Calculated properties

Y2ScInN4 (I4/mmm, No. 139) by DFT (PBEsol) (remark: without LO-TO splitting) → maximum zone-center phonon frequency (no LO-TO splitting) 521 cm^-1
WMo (R-3m, No. 166), under 3 GPa pressure by SevenNet-l3i5 (machine-learned potential) (remark: doubtful: it relaxed to a cell whose proportions differ from the given one's by over 8%) → lowest zone-center optical phonon frequency (negative if imaginary) 58.60 cm^-1
ZrN (P63/mmc), started as wurtzite by LAK (remark: doubtful: it includes the strain energy of another functional's geometry) → energy relative to the NiAs-type phase -197.8 meV/atom
La2BiAlO6 (P-6m2, No. 187) by revPBE → theoretical lowest direct bandgap 2.938 eV